Calculated properties

crystal  space group  case  functional  result
Cd4HgO5  C2/m  (100) surface, 4.8 Å film  PBEsol  computed band-gap energy 0.15 eV
chalcopyrite AlCuS2  I-42d, tetragonal  Sb_Al center, site fraction 1/8  MACE-MPA-0 (machine-learned potential)  ΔE_sub 3.35 eV
tetragonal Ti-Nb-V compound TiNbV  P4/nmm, tetragonal  -  PBEsol  atomic volume 15.7 Å³/atom
triclinic tantalum tungsten sulfide Ta2W3S10  P1, triclinic  -  r2SCAN+D3(BJ)  density of states within about 0.4 eV of the Fermi energy 0.303 states/eV per atom